Calculated properties

Q: What does r2SCAN meta-GGA give for Dy3CuGeS7 (space group P63) (at 600 K)?
A: The frequency at 50% cumulative lattice thermal conductivity for 100 nm grains is 39 cm^-1 and the frequency at 90% cumulative lattice thermal conductivity for 100 nm grains is 95 cm^-1.

Q: What does r2SCAN+rVV10 give for Bi2Sn2Se5 (space group No. 164)?
A: The first moment of the normalized bismuth partial phonon density of states is 71 cm^-1, the first moment of the normalized tin partial phonon density of states is 78 cm^-1 and the first moment of the normalized selenium partial phonon density of states is 114 cm^-1.